α-quartz SiO2 [P3221], As on Si's site next to interstitial H, charge -1, spin 1/2, about C1 symmetry by PBEsol on HSE06 geometries (remark: this charge is never the stable one) -> total net spin on arsenic atoms 0.65 electrons, total net spin on hydrogen atoms 0.02 electrons, total net spin on oxygen atoms 0.31 electrons, total net spin on silicon atoms 0.02 electrons
gallium monoarsenide, V_As, charge +2, spin 1/2, about C3v symmetry by DD-PBE0 on HSE06 geometries (remark: this charge is never the stable one) -> total net spin on arsenic atoms 0.23 electrons, total net spin on gallium atoms 0.77 electrons